First-principles data

- BaZn2Ge2 (space group I4/mmm, #139): r2SCAN states at the Fermi level per eV per atom of its element (Ba 5d) 0.28, states at the Fermi level per eV per atom of its element (Zn 3d) 0.012, states at the Fermi level per eV per atom of its element (Ge 4s) 0.047, states at the Fermi level per eV per atom of its element (Ge 4p) 0.44
- TiWGe (space group Pnma, #62): r2SCAN states at the Fermi level per eV per atom of its element (Ti 3d) 0.73, states at the Fermi level per eV per atom of its element (W 5d) 0.43, states at the Fermi level per eV per atom of its element (Ge 4s) 0.007, states at the Fermi level per eV per atom of its element (Ge 4p) 0.069
- Ti6PtZn (space group Pm-3): r2SCAN states at the Fermi level per eV per atom of its element (Ti 3d) 1.20, states at the Fermi level per eV per atom of its element (Pt 5d) 0.24, states at the Fermi level per eV per atom of its element (Zn 3d) 0.036
- Mg3RhPd2Ga3 (space group P-62m, #189): r2SCAN states at the Fermi level per eV per atom of its element (Rh 4d) 0.69, states at the Fermi level per eV per atom of its element (Pd 4d) 0.15, states at the Fermi level per eV per atom of its element (Ga 4s) 0.075, states at the Fermi level per eV per atom of its element (Ga 4p) 0.45
- CaMn4S8 (space group R-3m): r2SCAN states at the Fermi level per eV per atom of its element (Ca 3d) 0.079, states at the Fermi level per eV per atom of its element (Mn 3d) 0.40, states at the Fermi level per eV per atom of its element (S 3p) 0.26
- Fe5Al3 (space group Im-3m): r2SCAN states at the Fermi level per eV per atom of its element (Fe 3d) 0.99, states at the Fermi level per eV per atom of its element (Al 3p) 0.26
- Y3CSb (space group Cmmm, #65): r2SCAN states at the Fermi level per eV per atom of its element (Y 4d) 0.66, states at the Fermi level per eV per atom of its element (C 2p) 0.076, states at the Fermi level per eV per atom of its element (Sb 5s) 0.011, states at the Fermi level per eV per atom of its element (Sb 5p) 0.083
- Mg3Al13 (space group Amm2, #38): r2SCAN states at the Fermi level per eV per atom of its element (Al 3p) 0.25